DFT (LDA) gives a neutral missing N atom (v_{N}) (site 6 of 6) in Al₂GaN₃ (Cm) (24 atoms per supercell) (remark: doubtful) a net spin magnetisation per cell of 0.260 μB and a largest on-site spin moment of 0.051 μB.
DFT-PBE predicts that Fe replacing Zn (Fe_{Zn}) in ZnCdMgO₃ (P3m1) (1 in every 4 substituted) (remark: doubtful: the moment doesn't fit the electron count, so bands are partly filled on this k-mesh) has a net spin magnetisation per cell of 4.346 μB and a largest on-site spin moment of 3.703 μB.
DFT-HSE06 predicts that a neutral missing As atom (v_{As}) (site 1 of 4) in Ga₃PAs₂ (P3m1) (36 atoms per supercell) has a net spin magnetisation per cell of 0.992 μB and a largest on-site spin moment of 0.122 μB.
DFT (LDA) predicts that Sn substituting for P (site 2 of 5) in Ga4Al4P5As3 (Cm) (1 in 10) (remark: doubtful: the moment doesn't fit the electron count, so bands are partly filled on this k-mesh) has a net spin magnetisation per cell of 0.548 μB and a largest on-site spin moment of 0.213 μB.
DFT-PBE predicts that Sb replacing S (Sb_{S}) in chalcopyrite InLiS₂ (dopant: Sb, 6.25%) has a net spin magnetisation per cell of 1 μB and a largest on-site spin moment of 0.285 μB.
PBE+D3(BJ) predicts that Fe replacing Mo (Fe_{Mo}) in 2H-MoS₂ (P6₃/mmc) (1 in every 8 substituted) has a net spin magnetisation per cell of 2.005 μB and a largest on-site spin moment of 1.754 μB.
MS2 gives a neutral missing W atom (v_{W}) (site 1 of 2) in W₂LaNaO₈ (C2) (24 atoms per supercell) a net spin magnetisation per cell of 2 μB and a largest on-site spin moment of 0.429 μB.
DFT-HSE06 predicts that Sb replacing Se (Sb_{Se}) in ordered ZnSe₀.₅Te₀.₅ (R3m) (1 in every 7 substituted) (remark: doubtful) has a net spin magnetisation per cell of 0.000 μB and a largest on-site spin moment of 0.000 μB.
DFT-HSE06 predicts that a neutral missing P atom (v_{P}) (next to 3 Al and 1 In) in Al₂InP₃ (P3m1) (24 atoms per supercell) (remark: doubtful) has a net spin magnetisation per cell of 0.500 μB and a largest on-site spin moment of 0.035 μB.
DFT-PBEsol predicts that neutral interstitial Ba (Baᵢ) in benitoite (TiBaSi₃O₉) (28 atoms per supercell) (remark: doubtful) has a net spin magnetisation per cell of 2 μB and a largest on-site spin moment of 0.786 μB.
MS2 predicts that neutral interstitial Na (Naᵢ) in Na₄SeSO₈ (F222) (28 atoms per supercell) has a net spin magnetisation per cell of 1 μB and a largest on-site spin moment of 0.289 μB.
DFT-PBEsol predicts that N replacing O (N_{O}) in CuCs₃O (P6₃/mmc) (1 in every 6 substituted) (remark: doubtful) has a net spin magnetisation per cell of 1 μB and a largest on-site spin moment of 0.904 μB.